{"formula": "hcp Ru", "case": "-0.8% isotropic strain within the (10-10) plane", "xc": "RPBE", "DOS within ~0.2 eV of EF [states/eV per atom]": 0.808, "average vF [10⁵ m/s]": 6.747}
{"formula": "MgNi2Mn2O8 (magnesium nickel manganese oxide)", "sg": "Cmce, no. 64", "xc": "DFT-r2SCAN", "magnetization M [μ_B/atom]": 0.00}
{"formula": "In4Se3", "sg": "R-3m", "xc": "SCAN", "theoretical energy gap [eV]": 0.00, "expt.": "In4Se3 (Pnnm): band gap 0.65 eV"}
{"formula": "Hf5Zr2N7 (hafnium zirconium nitride)", "sg": "C2/m, no. 12", "xc": "PET-OMAD-S (machine-learned potential)", "remark": "without LO-TO splitting", "highest phonon wavenumber at q = 0 (without LO–TO splitting) [cm^-1]": 565}